Computed values

compound & system & method & remark & lower bound on log10 of the ratio of uptake rates, Cu(111) to HfO2, at 150 °C & lower bound on log10 of the ratio of uptake rates, Cu(111) to HfO2, at 250 °C & lower bound on log10 of the ratio of uptake rates, Cu(111) to HfO2, at 350 °C & upper limit of the common logarithm of the uptake rate on Cu(111) divided by that on HfO2, 150 °C & upper limit of the common logarithm of the uptake rate on Cu(111) divided by that on HfO2, 250 °C & upper limit of the common logarithm of the uptake rate on Cu(111) divided by that on HfO2, 350 °C \\
\hline
clean Cu(111) compared with amorphous HfO2 with an OH density of 6.7 nm⁻² & initial uptake of trichloro(cyclopentadienyl)hafnium after the inhibitor bis(dimethylamino)dimethylsilane (100 Pa; a full layer wherever it stays), precursor partial pressure 10 Pa & transition-state theory on optB88-vdW//r²SCAN+rVV10 (no better than guessing on published processes) & r2SCAN+rVV10 missed its lab check on sticking probabilities; first steps on ideal surfaces, not a film's selectivity; one patch of a glass that a learned potential made; the limits are for a further step that takes 1 s or no time; this approach missed its lab check on selectivity; uptake on HfO2 is rough & 1.7 & -1.4 & -3.5 & 10.5 & 8.9 & 7.4 \\